Computed values

When Si diffusion along the Σ5 (210)[001] symmetric tilt grain boundary in fcc Ir is calculated with DFT (r2SCAN) (remark: this method missed its lab check), the relative energy of substitutional Si, referenced to the most stable Si state there is 0.00 eV, the energy of substitutional Si paired with an Ir-site vacancy, relative to the lowest-energy Si state there is 1.27 eV and the energy difference between the Si interstitial or interstitialcy and the most stable state of Si there is 0.46 eV.